When Ni4Te3SO4 [I4mm] (no spin) is calculated with GGA-PBEsol, the cell length a is 5.261 Å, the c-axis length is 14.14 Å, the mass per unit volume is 6.056 g cm⁻³ and the average nearest-neighbor distance ⟨dNN⟩ is 2.081 Å.

We ran PET-MAD-S 1.6 (machine-learned potential) on Hg4 S2 Se1 Te1 [I4̄2m, no. 121] (remark: without LO-TO splitting) and found that its maximum zone-center phonon frequency (no LO-TO splitting) is 247 cm-1.